First-principles data

Lu-substituted AlN in the layered hexagonal phase, kept flat, with Lu at 50% cation-site occupancy, fully relaxed, single Al₂₄Lu₂₄N₄₈ SQS / r2SCAN+rVV10 / average QTAIM atomic charge of Al 2.49 e / average QTAIM atomic charge of Lu 1.93 e / average QTAIM atomic charge of N -2.21 e